First-principles data

We ran r²SCAN+rVV10 on polar orthorhombic ZrO₂ with Ge substituting for 6.25% of the cations (film constrained in plane to the (111) net of the polar phase, biaxially strained by 0%, own lowest-energy orientation, alloy modeled by one Zr₃₀Ge₂O₆₄ SQS) (remark: not checked against measurements) and found that its shortest edge of the pseudocubic cell is 5.032 Å, its middle edge of the pseudocubic cell is 5.061 Å and its longest edge of the pseudocubic cell is 5.305 Å.

When a C atom (bonded to 3 H and Si; C-Si 1.89 Å) of intact adsorbed SiMe3(NHSiMe3) on clean Rh(111) surface (adsorbed at an areal density of 1.01/nm²) is calculated with PBEsol ΔSCF on r²SCAN+rVV10 geometries (remark: not checked against measurements; at best metastable, as a reacted form is lower), the core-level C 1s binding-energy shift (relative to C bonded to 3 H and Si in gaseous SiMe3(NHSiMe3), after adding the adsorbate-free surface's work function) is -1.01 eV.

We ran PBEsol on antipolar orthorhombic Pbca Hf₀.₅Zr₀.₅O₂ with a gadolinium cation fraction of 6.25% and a compensating oxygen-vacancy concentration of 1.56% of O sites (film constrained in plane to the (111) net of the polar phase, biaxially strained by +1%, own lowest-energy orientation, alloy modeled by one Hf₁₅Zr₁₅Gd₂O₆₃ SQS) (remark: not checked against measurements) and found that its shortest edge of the pseudocubic cell is 5.054 Å, its middle edge of the pseudocubic cell is 5.108 Å and its longest edge of the pseudocubic cell is 5.268 Å.

When the reaction O-H* + SiH2I2 → O-SiHI2* + H2 (first ligand exchange) on α-cristobalite SiO₂(101) with a single-silanol density of 4.9 nm⁻² (periodic cell with a 1.63 nm² cross section) is calculated with RPBE//r²SCAN+rVV10 (remark: not checked against measurements), the adsorption energy before reaction (negative if bound) is 0.27 eV, the reaction energy (from the separated reactants to the separated products) is -0.65 eV, the reaction energy (from the separated reactants to the adsorbed products, before desorption) is -0.64 eV and the desorption energy of the gaseous product is -0.01 eV.

When B2* → 2 B* on the Si-terminated (111) surface of NiSi₂ is calculated with optB88-vdW//rev-vdW-DF2 (remark: not checked against measurements), the reaction energy (each species adsorbed separately) is 1.03 eV.

When SiHN(CH₃)₂* → N(CH₃)₂* + SiH* on Ru/Si-terminated RuSi(110) with the CsCl structure is calculated with harmonic transition-state theory on r²SCAN+rVV10//rev-vdW-DF2 (remark: the same calculation in rev-vdW-DF2 missed its lab check on barriers), the log10 of the forward rate constant in s⁻¹ (200 °C) is 1.8, the log10 of the forward rate constant in s⁻¹ (300 °C) is 3.9, the log10 of the forward rate constant in s⁻¹ (400 °C) is 5.3 and the log10 of the backward rate constant in s⁻¹ (300 °C, per site at unit coverages) is 11.3.

When the reaction Ga (adatom) + In (top layer) → Ga (top layer) + In (adatom) (incorporation of an adatom) on bare InN(112̄0) surface (1.40 nm² slab cell) is calculated with r²SCAN+rVV10 (remark: not checked against measurements; includes a rearrangement of the surface), the incorporation energy (negative if favourable) is -1.42 eV.

We ran PBEsol on HSE06 geometries on Co on Ga's site in wurtzite GaN in P63mc (charge 0, spin 2, about Cs symmetry, nucleus: N with 1 Co at 1.94 Å and 3 Ga at 1.94 to 1.96 Å, 1.94 Å from the atom with the most spin) (remark: not a gapped ground state in this method) and found that its isotropic ¹⁴N hyperfine coupling a is 5.76 MHz, its axial ¹⁴N hyperfine coupling b (A∥ = a + 2b) is 1.49 MHz, its quadrupole coupling eQVzz/h of ¹⁴N is -0.42 MHz and its net spin on the atom (in its Voronoi cell) is 0.225 electrons.

When a Ga atom (bonded to 4 O; 3.63 Å from the defect) at interstitial H (charge +1; as a hydroxyl; nearest metals Zn at 2.4 Å, Zn at 2.5 Å, Ga at 2.6 Å, In at 2.8 Å and Zn at 2.8 Å) in amorphous InGaZnO₄ cooled from the melt at 270 K/ps is calculated with r²SCAN (remark: such values missed their lab check; a learned potential made the glass; includes a lasting rearrangement of the glass; the sign means little, as η is near 1), the quadrupole coupling C_Q of ⁷¹Ga is -19.3 MHz and the field-gradient asymmetry η is 0.94.

We ran r²SCAN+rVV10 on AlCl₃ adsorbed on the bare (111) surface of Ge in a (2×2) adatom plus rest-atom reconstruction (associative (non-dissociative) adsorption at 0.60 nm⁻²) (remark: this method missed its lab check) and found that its adsorption energy (against half a free Al2Cl6 molecule) is -0.93 eV.

We ran r²SCAN+rVV10 on polar orthorhombic (Pca21) ZrO₂ with Ca on 3.12% of the cation sites and compensating vacancies on 1.56% of the O sites ((001) thin film, -1% epitaxial strain, one Zr₃₁CaO₆₃ SQS supercell, lowest unconstrained path found for ferroelectric switching of 32 f.u.) (remark: not checked against measurements) and found that its switching barrier is 26.9 meV per formula unit.

When the reaction C3H7Cl2Si* + H* → C3H8 + Cl2Si* at a full inhibitor layer of trichloro(propyl)silane (bound by Si(nPr)Cl3 + H* → SiC3H7Cl2* + HCl; 2.5 per nm²) on amorphous HfO₂ surface with an OH density of 6.7 nm⁻² (lateral cell area: 1.19 nm²) is calculated with rev-vdW-DF2//r²SCAN+rVV10 (remark: r2SCAN+rVV10 missed its lab check on layers' densities and losses; one patch of a glass that a learned potential made), the reaction energy (to the adsorbed products) is 0.15 eV, the reaction energy (to the separated products) is 0.54 eV and the desorption energy of the gaseous product is 0.38 eV.

We ran ωB97M-V//PBE0-D3(BJ) on the gas-phase reaction PtBr → Pt + Br (remark: not checked against measurements; spin-orbit coupling is treated only roughly; a ground state's spin is unsure; the program warned about an electronic state) and found that its bond dissociation enthalpy at 298 K is 248.9 kJ/mol, its Gibbs energy of reaction at 298 K and 1 bar is 220 kJ/mol, its Gibbs energy of reaction at 500 K and 1 bar is 199 kJ/mol and its Gibbs energy of reaction at 700 K and 1 bar is 179 kJ/mol.

We ran LAK + Boltzmann transport with a constant relaxation time on tetragonal BaMg₂Si₂ in I4/mmm, tetragonal (r2SCAN-relaxed structure) (remark: the same calculation in r2SCAN missed its lab check on Hall coefficients for a constant mean free path) and found that its ordinary weak-field Hall coefficient at 295 K (negative if electron-like) (field along a) is 47.0 ×10⁻¹⁰ m³/C, its ordinary weak-field Hall coefficient at 295 K (negative if electron-like) (field along c) is -18.7 ×10⁻¹⁰ m³/C and its ordinary weak-field Hall coefficient at 295 K (negative if electron-like) (averaged over directions) is 25.1 ×10⁻¹⁰ m³/C.

We ran rev-vdW-DF2 on conversion of the ring species cyclo[CCCCHCH(O)CH]* to cyclo[CCCCCH(O)CH]* with release of H* onto Mo(110) (remark: this method missed its lab check) and found that its activation barrier from the adsorbed reactant is 0.77 eV.

We ran HSE06 on wurtzite AlN doped with 25% Nd on the cation sites (fully relaxed, single Al₃₆Nd₁₂N₄₈ SQS) and found that its longitudinal sound speed along c at open circuit is 7.83 km/s.

We ran optB88-vdW//rev-vdW-DF2 on the reaction Ir(CH2CHCH2)3(g) → Ir(s) + 3/2 CH3CHCH2(g) + 3/2 CH2CCH2(g) (remark: this method missed its lab check, putting depositions too far uphill) and found that its electronic reaction energy is 0.48 eV, its reaction free energy with each gas at 1 bar (200 °C) is -1.47 eV, its reaction free energy with each gas at 1 bar (300 °C) is -1.84 eV and its reaction free energy with each gas at 1 bar (400 °C) is -2.21 eV.

We ran scalar-relativistic MP2 on the Y–Ru pair (neutral atoms, isolated) (lowest electronic state found, head-on collision, vs. center-of-mass energy) (remark: not checked against measurements; less sure, as one determinant describes the pair poorly; far from CCSD(T), as second order isn't enough) and found that its distance of closest approach (at 1 eV) is 1.604 Å and its distance of closest approach (at 3 eV) is 1.564 Å.

We ran scalar-relativistic r²SCAN on the Ti–Bi pair (neutral atoms, isolated) (different orbitals for different spins, lowest state found) and found that its net number of unpaired spins (1.3 Å apart) is 3, its net number of unpaired spins (1.4 Å apart) is 3, its net number of unpaired spins (1.5 Å apart) is 3, its net number of unpaired spins (1.6 Å apart) is 3, its net number of unpaired spins (1.8 Å apart) is 3 and its net number of unpaired spins (2 Å apart) is 3.

We ran ωB97M-V/SMD//B3LYP-D4 on the aqueous cleavage of the Ge-H bond of GeH(GeH3)2-H (a cluster model of germanium) by HF with HCl (reactants plus 3 explicit H2O, preformed etchant complex conc. 1 M, direct non-adduct route) (remark: this method missed its lab check; ωB97M-V's barriers for Ge and SiGe are far above those from measured etch rates) and found that its gas-phase electronic part of the Gibbs energy barrier at 25 °C is 53.6 kJ/mol, its continuum solvation part of the Gibbs energy barrier at 25 °C is 23.2 kJ/mol, its zero-point part of the Gibbs energy barrier at 25 °C is -7.4 kJ/mol, its thermal enthalpy part of the Gibbs energy barrier at 25 °C is 4.2 kJ/mol and its entropic (-TΔS) part of the Gibbs energy barrier at 25 °C is 46.9 kJ/mol.

When a full inhibitor layer of pentanenitrile (bound by BuCN → C5H8N* + ½ H2) on bare Ru(0001) (1.57 nm² cell, 2.5 molecules per nm²) is calculated with RPBE//r²SCAN+rVV10 (remark: r2SCAN+rVV10 missed its lab check on layers' densities and losses), the mean reaction energy per molecule is 0.71 eV and the reaction energy of putting back the most weakly held molecule is 1.34 eV.

We ran DD-PBE0 on substitutional N on the O site in amorphous In-Zn-O (In:Zn = 1:3) (O site originally coordinated by two Zn at 1.92 and 2.15 Å and two In at 2.17 and 2.43 Å) (remark: a learned potential made the glass; not checked against measurements, and a related check on crystals missed; one site in one model; includes a lasting rearrangement of the glass) and found that its reaction energy of filling the O vacancy (negative if favourable) (from ½N2, charge 0 when empty and -1 when filled, Fermi level at the conduction band minimum) is 0.38 eV and its reaction energy of filling the O vacancy (negative if favourable) (from ½N2, charge +2 when empty and -1 when filled, Fermi level at the conduction band minimum) is -0.10 eV.

When the clean C(100)-(2×1) surface of diamond, with symmetric dimers, after uptake of 19.8 H atoms/nm² (lateral cell area of 1.01 nm²) is calculated with rev-vdW-DF2//r²SCAN+rVV10 (remark: a rebuilt layer, which a real surface needn't reach; r2SCAN+rVV10 missed its lab check on level shifts; r2SCAN+rVV10's magnetism here may be an artefact), the shift of the vacuum level from the unmodified surface (against the potential deep in the slab) is -2.76 eV.

When the reaction C6H6N* + H2 → aniline + H* at a full inhibitor layer of aniline (bound by aniline + OH* → C6H6N* + H2O; 2.3 per nm²) on m-ZrO₂(1̄11) hydroxylated with 4.5 bridging OH nm⁻² (lateral cell area: 1.33 nm²) is calculated with rev-vdW-DF2//r²SCAN+rVV10 (remark: r2SCAN+rVV10 missed its lab check on layers' densities and losses), the activation barrier (from the adsorbed state) is 0.87 eV, the transition-state energy (relative to the separated reactants) is 0.79 eV, the reaction energy (from the separated reactants to the adsorbed products) is 0.56 eV, the reaction energy (from the separated reactants to the separated products) is 1.64 eV and the desorption energy of the gaseous product is 1.08 eV.

When the H–As pair (neutral atoms, isolated) (lowest electronic state found, head-on collision, vs. center-of-mass energy) is calculated with scalar-relativistic r²SCAN (remark: not checked against measurements), the distance of closest approach (at 1 eV) is 1.068 Å, the distance of closest approach (at 3 eV) is 1.002 Å, the distance of closest approach (at 10 eV) is 0.862 Å, the distance of closest approach (at 30 eV) is 0.679 Å, the distance of closest approach (at 100 eV) is 0.4541 Å and the distance of closest approach (at 300 eV) is 0.2918 Å.

When AlN in the flat-layer P6_3/mmc-type hexagonal structure (planarity imposed), 16.7% of cation sites occupied by In (Al₄₀In₈N₄₈ SQS supercell, one configuration, coherent with wurtzite (0001) at -3% biaxial strain) is calculated with LDA (remark: not checked against measurements), the energy relative to the wurtzite film is 716.7 meV per formula unit.

When an O atom (neighbours Zn at 1.98 Å (which has 5 O), Zn at 1.99 Å (5 O), Zn at 2.00 Å (5 O), In at 2.12 Å (5 O)) in amorphous indium gallium zinc oxide with an atomic ratio of In:Ga:Zn = 5:1:6 (quenched sample no. 4, free of defects) is calculated with HSE06 ΔSCF on r²SCAN geometries (remark: not checked against measurements; a learned potential made the glass), the core-level O 1s binding-energy shift (relative to its element's mean in the defect-free film) is 0.12 eV.

When a lead dopant on a carbon site in 3C-silicon carbide in F4̄3m, cubic (neutral defects at 1e20 cm⁻³) is calculated with PBEsol (partly with r²SCAN force constants) + T-matrix and Boltzmann transport (remark: the same calculation in r2SCAN missed its lab check), the reduction of the lattice thermal conductivity at 300 K is 71 % and the added thermal resistivity at 300 K is 5.0 m K/kW.

We ran r²SCAN with semicore states on an In atom (bonded to 6 O at 2.11 to 2.23 Å) in amorphous In-Ga-Zn oxide (In:Ga:Zn = 3:2:1) (defect-free, quenched sample 2) (remark: such values missed their lab check, which had only other elements; a learned potential made the glass) and found that its quadrupole coupling C_Q of ¹¹⁵In is -130 MHz.

We ran transition-state theory on rev-vdW-DF2//r²SCAN+rVV10 on the reaction PH3(g) → PH2* + H* (dissociative adsorption) at the two atoms of one dimer (bare Si and bare Si) on clean Si(001)-2×1 at an in-plane strain of +3.0% (2.51 nm² slab cell) (remark: r2SCAN+rVV10 missed its lab check on barriers) and found that its log10 of the rate of crossing the barrier in s⁻¹ (from the gas at 1 Torr, per free site, 800 °C) is 4.5, its log10 of the rate of crossing the barrier in s⁻¹ (from the gas at 1 Torr, per free site, 1000 °C) is 4.3, its log10 of the rate constant of crossing the barrier in s⁻¹ (from the adsorbed state, 400 °C) is 8.5, its log10 of the rate constant of crossing the barrier in s⁻¹ (from the adsorbed state, 600 °C) is 9.4, its log10 of the rate constant of crossing the barrier in s⁻¹ (from the adsorbed state, 800 °C) is 10.0 and its log10 of the rate constant of crossing the barrier in s⁻¹ (from the adsorbed state, 1000 °C) is 10.4.

We ran HSE06 on r²SCAN+rVV10 geometries on ZrO₂ with the monoclinic P21/c structure, Gd acceptors on 6.25% of the cation sublattice, O-site vacancies (1.56%) providing charge compensation (film constrained in plane to the (001) net of the polar phase, biaxially strained by -3%, own lowest-energy orientation, alloy modeled by one Zr₃₀Gd₂O₆₃ SQS) (remark: not checked against measurements; the monoclinic phase is strongly distorted; 4f levels left out) and found that its highest filled level relative to the polar Pca21 film's (aligned at the anions) is -0.14 eV and its lowest empty level relative to the polar Pca21 film's (aligned at the anions) is -0.09 eV.

We ran r²SCAN on a ruthenium dopant on an aluminum site in alpha-alumina in R3̄c, rhombohedral (M_tot = 2 μ_B at q = -3, M_tot = 1 μ_B at q = -4, metastable state at q = -3) (remark: one charge is never the lowest (negative U); an unsure charge correction; such energies were too low in their lab check) and found that its vertical photoionization energy (electron release from charge -4) is 3.04 eV and its vertical emission energy if radiative (hole capture at charge -4) is 4.11 eV.